Calculated properties

monoclinic LiLaP4O12 (C2/c) / r²SCAN / highest polar longitudinal optical phonon frequency: 1328 cm⁻¹
tetragonal BaLaCrO4 (I4mm) / r2SCAN+U and HSE06 / highest polar longitudinal optical phonon frequency: 679 cm⁻¹
tetragonal CuInGeSe4 (I-4) / r2SCAN and r2SCAN+rVV10 / highest polar longitudinal optical phonon frequency: 282 cm⁻¹
YZn3N3 (P63/mmc) / r²SCAN / highest polar longitudinal optical phonon frequency: 626 cm⁻¹
K2PdCl4 (P4/mmm) / r2SCAN and r2SCAN+rVV10 / highest polar longitudinal optical phonon frequency: 338 cm⁻¹
alpha-OsP4 / r²SCAN / highest polar longitudinal optical phonon frequency: 523 cm⁻¹
rhombohedral Bi2Te2S (R3m) / r2SCAN and r2SCAN+rVV10 / highest polar longitudinal optical phonon frequency: 216 cm⁻¹
Ag3SbS4 (Pmn21) / r²SCAN / highest polar longitudinal optical phonon frequency: 364 cm⁻¹
trigonal Mo2TeSe3 (P3m1) / r2SCAN and r2SCAN+rVV10 / highest polar longitudinal optical phonon frequency: 349 cm⁻¹
triclinic La2SiO4(CO3) (P-1) / r²SCAN / highest polar longitudinal optical phonon frequency: 1527 cm⁻¹
monoclinic PdSiTe3 (C2/m) / r2SCAN and r2SCAN+rVV10 / highest polar longitudinal optical phonon frequency: 389 cm⁻¹
tetragonal Tl5Se2I (I4/mcm) / r2SCAN and r2SCAN+rVV10 / highest polar longitudinal optical phonon frequency: 131 cm⁻¹
rhombohedral Ba3ZnPtO6 (R-3c) / r²SCAN / highest polar longitudinal optical phonon frequency: 609 cm⁻¹
MnIn2TiO6 (R3) / r2SCAN+U and HSE06 / highest polar longitudinal optical phonon frequency: 691 cm⁻¹
Sr4Bi2O (I4mm) / r2SCAN and r2SCAN+rVV10 / highest polar longitudinal optical phonon frequency: 325 cm⁻¹
cubic SrGd2O4 (Fd-3m) / r2SCAN and HSE06 / highest polar longitudinal optical phonon frequency: 544 cm⁻¹
rhombohedral TlTbTe2 (R-3m) / r2SCAN and r2SCAN+rVV10 / highest polar longitudinal optical phonon frequency: 161 cm⁻¹
rhombohedral NaErSe2 (R-3m) / r²SCAN / highest polar longitudinal optical phonon frequency: 222 cm⁻¹
cubic Na3BiO3 (I-43m) / r²SCAN / highest polar longitudinal optical phonon frequency: 625 cm⁻¹
triclinic NaClO4·2H2O (P-1) / r2SCAN and r2SCAN+rVV10 / highest polar longitudinal optical phonon frequency: 3767 cm⁻¹
orthorhombic Sr2La2O5 (Cmce) / r²SCAN / highest polar longitudinal optical phonon frequency: 553 cm⁻¹
rutile ZnF2 (P42/mnm) / r²SCAN / highest polar longitudinal optical phonon frequency: 506 cm⁻¹
monoclinic SrLaMgTaO6 (Pc) / r²SCAN / highest polar longitudinal optical phonon frequency: 784 cm⁻¹
Cs2Ba2(CO3)3 (I213) / r²SCAN / highest polar longitudinal optical phonon frequency: 1484 cm⁻¹